Simulation summary

Formula & System & Functional & Remark & Result \\
\hline
amorphous HfO2 with 6.7 OH per nm² & reaction [C2H5S]* + HfCp(NMe2)3 → NMe2* + [C2H5S]Hf(C5H5)(NMe2)2 (HfCp(NMe2)3 = (cyclopentadienyl)tris(dimethylamido)hafnium) at a full inhibitor layer of ethanethiol (bound by EtSH + OH* → C2H5S* + H2O; 3.3 per nm²), less one molecule per cell,, 1.19 nm² cell & optB88-vdW//r2SCAN+rVV10 & not checked against measurements; a lower path may exist; from a constrained structure, not a true saddle; one patch of a glass that a learned potential made; the products lie above the transition state & transition-state energy (relative to the separated reactants) -0.44 eV \\
amorphous SiO2 with 4.1 OH per nm² & reaction O-H* + TiCl4 → O-TiCl3* + HCl at a full inhibitor layer of bis(dimethylamino)dimethylsilane (bound by SiMe2(NMe2)2 + H* → SiC4H12N* + C2H7N; 2.1 per nm²), 1.45 nm² cell & HSE06-D3(BJ)//r2SCAN+rVV10 & not checked against measurements; one patch of a glass that a learned potential made; the slab has a lower form & transition-state energy (relative to the separated reactants) -0.02 eV; activation barrier (from the adsorbed state) 0.63 eV; reaction energy (from the separated reactants to the adsorbed products) -0.25 eV; reaction energy (from the separated reactants to the separated products) -0.20 eV \\
pristine Ru(0001) & reaction [C6H13S]* + HfCp(NMe2)3 → NMe2* + [C6H13S]Hf(C5H5)(NMe2)2 (HfCp(NMe2)3 = (cyclopentadienyl)tris(dimethylamido)hafnium) at a full inhibitor layer of hexanethiol (bound by HexSH → C6H13S* + ½ H2; 5.7 per nm²), lateral cell area: 1.57 nm² & rev-vdW-DF2//r2SCAN+rVV10 & not checked against measurements; from a constrained structure, not a true saddle & transition-state energy (relative to the separated reactants) 9.55 eV; activation barrier (from the adsorbed state) 9.96 eV \\
amorphous Al2O3 surface bearing 7.2 OH groups per nm² & reaction O-H* + MoOCl4 → O-MoOCl3* + HCl at a full inhibitor layer of acetic acid (bound by AcOH + OH* → C2H3O2* + H2O; 5.4 per nm²), less one molecule per cell,, lateral cell area: 1.11 nm² & rev-vdW-DF2//r2SCAN+rVV10 & not checked against measurements; a surface atom is drawn up, over an unknown barrier; an unconfirmed saddle; one patch of a glass that a learned potential made; the reference layer relaxed to a lower form; the slab has a lower form & transition-state energy (relative to the separated reactants) 1.02 eV; activation barrier (from the adsorbed state) 1.68 eV; shift of the transition-state energy by the inhibitor (inhibited less uninhibited surface, each at its best site) 2.01 eV \\